First-principles data

formula	space group	system	method	remark	result
CH₂CNH/TaSi₂(10-12) (Si-terminated)	-	-	detailed balance with unit sticking on optB88-vdW//rev-vdW-DF2	the same calculation in rev-vdW-DF2 missed its lab check on binding energies	log10 of the desorption rate constant in s⁻¹ (200 °C) -5.9; log10 of the desorption rate constant in s⁻¹ (300 °C) -1.7; log10 of the desorption rate constant in s⁻¹ (400 °C) 1.3
the reaction CH3O* → CH3* + O* on Si-terminated tetragonal MoSi2(112)	-	-	optB88-vdW//rev-vdW-DF2	not checked against measurements	reaction energy (each species adsorbed separately) -0.99 eV
amorphous Si₃N₄, surface groups: 4.3 NH₂/nm² + 4.3 NH/nm²	-	reaction N-H* + HfCp(NMe2)3 → N-Hf(C5H5)(NMe2)2* + HNMe2 (HfCp(NMe2)3 = (cyclopentadienyl)tris(dimethylamido)hafnium) at a full inhibitor layer of CF3COOH (bound by CF3COOH + NH2* → C2O2F3* + NH3; 3.4 per nm²), less one molecule per cell,, 1.16 nm² cell, gas at 10 Pa	transition-state theory on r²SCAN+rVV10	not checked against measurements; an unconfirmed saddle; its edge-sharing tetrahedra may be unusually reactive; one patch of a glass that a learned potential made; the slab has a lower form; with estimated vibrations	log10 of the net rate per site in s⁻¹, ignoring competing reactions (150 °C) -13.7; log10 of the net rate per site in s⁻¹, ignoring competing reactions (250 °C) -12.3; log10 of the net rate per site in s⁻¹, ignoring competing reactions (350 °C) -11.4
HfZrO₄	#7	Co_{Hf}, net spin 4 μB at charge +1 and 5 μB at charge 0, in a metastable form at charge +1	HSE06 hybrid DFT	the same atoms are lower as another defect; may be a broken-symmetry spin state	mass-weighted displacement ΔQ between the charge states (+1/0) 3.09 amu^½ Å; largest displacement of an atom between the charge states (+1/0) 0.15 Å
clean TiN (100) facet	-	reaction Ru(EtCp)(dmpd) → Ru(EtCp)* + dmpd* (Ru(EtCp)(dmpd) = (2,4-dimethylpentadienyl)(ethylcyclopentadienyl)ruthenium) at a full inhibitor layer of bis(dimethylamino)dimethylsilane (bound by SiMe2(NMe2)2 → SiC4H12N* + C2H6N*; 1.1 per nm²), less one molecule per cell,, 1.78 nm² cell	optB88-vdW//r²SCAN+rVV10	not checked against measurements	reaction energy (from the separated reactants to the adsorbed products) -1.36 eV
gaseous V(OH)4⁻	-	triplet, anion of: tetrahydroxovanadium	ωB97X-D3(BJ)	-	Hirshfeld charge on the V atom 0.36 e; Hirshfeld charge on each hydroxo ligand -0.34 e; Hirshfeld spin population on the V atom 1.81; Hirshfeld spin population on each hydroxo ligand 0.05
Cu/Cu(111), single adatom at an A-type step with alternating Cu and Zn edge atoms	-	-	transition-state theory on PBEsol with r²SCAN+rVV10's prefactor	the same calculation in r2SCAN+rVV10 missed its lab check on barriers; the added element's arrangement is assumed; only a scale, as the barrier is under 3 kT	rate per path of hopping on the terrace (25 °C) 1.9e+11 s⁻¹; rate per path of hopping on the terrace (100 °C) 3.1e+11 s⁻¹; rate per path of hopping on the terrace (250 °C) 5.2e+11 s⁻¹; rate per path of hopping on the terrace (400 °C) 7e+11 s⁻¹
amorphous InGaZnO4 (cooled at 3 K/ps)	-	Zn atom (bonded to 5 O; to 6 O without the defect; 2.48 Å from the defect) at interstitial H (charge -1; as H on metal; nearest metals In at 1.9 Å, Zn at 1.9 Å, Zn at 2.5 Å, In at 3.2 Å and In at 3.3 Å)	LAK on r²SCAN geometries	such values missed their lab check; a learned potential made the glass; usually not the lowest form at this charge; includes a lasting rearrangement of the glass; the sign means little, as η is near 1	quadrupole coupling C_Q of ⁶⁷Zn 21.8 MHz
H-covered GaN(0001), strained by +1.5% in its plane	-	reaction H* + H* → H2(g) (recombinative desorption) at two neighbouring top atoms (Ga-H and Ga-H), H on three top atoms in four, 1.08 nm² cell	rev-vdW-DF2//r²SCAN+rVV10	r2SCAN+rVV10 missed its lab check on barriers	activation barrier 2.35 eV; reverse barrier (from the adsorbed products) 0.30 eV
non-crystalline TiO₂ with 4.1 surface OH groups per square nanometer	-	reaction O-H* + HfCl4 → O-HfCl3* + HCl at a full inhibitor layer of trimethoxy(propyl)silane (bound by Si(nPr)(OMe)3 + H* → SiC5H13O2* + CH4O; 2.0 per nm²), 1.46 nm² cell	r²SCAN+rVV10	not checked against measurements; from a constrained structure, not a true saddle; one patch of a glass that a learned potential made; the top may be a constrained point on the way into the layer	transition-state energy (relative to the separated reactants) -0.55 eV; shift of the transition-state energy by the inhibitor (inhibited less uninhibited surface, each at its best site) 0.93 eV
gaseous CdH	-	name: cadmium monohydride	ωB97X-D3(BJ)	-	Cd-H distance 1.761 Å
gas-phase reaction InMe2Cl + NH3 → InMeCl(NH2) + CH4	-	-	ωB97M-V//PBE0-D3(BJ)	not checked against measurements; the barrier from the reactants' complex may be much higher	activation enthalpy at 298 K (one step, from separated reactants) 86.2 kJ/mol; Gibbs energy of activation at 298 K and 1 bar (one step, from separated reactants) 129 kJ/mol; Gibbs energy of activation at 500 K and 1 bar (one step, from separated reactants) 159 kJ/mol; Gibbs energy of activation at 700 K and 1 bar (one step, from separated reactants) 188 kJ/mol